First-principles data

crystal  system  theory  remark  initial-state contribution to the Zn 1s binding energy shift from the average over Zn atoms in the defect-free film [eV]  Zn 1s BE shift (initial state only, same atom, defective minus pristine) [eV]
amorphous InGaZnO4  Zn atom (bonded to 4 O; 3.50 Å from the defect) at interstitial H (charge -1; as H on metal; nearest metals Ga at 1.7 Å, Zn at 1.7 Å, Ga at 3.0 Å, In at 3.3 Å and Ga at 3.4 Å)  r2SCAN  not checked against measurements; a learned potential made the glass; the structure isn't a minimum in HSE06; usually not the lowest form at this charge; without the cell's charged background, about 0.2 eV higher per unit of positive charge; with the core hole its sign may differ  -0.01  0.10